## (112̄0) hexagonal YMnC₂ surface (P6₃/mmc), film 6.7 angstroms in thickness
HISS results
computed bandgap: 0.0 eV

## (110) tetragonal Pb₄SSe₂Te surface (P4/mmm), film 12.3 angstroms in thickness
r2SCAN+rVV10 results
computed bandgap: 1.0 eV

## tetragonal CuCdHgAlS₄ (I4̄)
HSEsol results
computed bandgap: 1.7 eV

## BaAuSn, (11-20) film, about 12 Å thick
HSE06 results
computed bandgap: 0.0 eV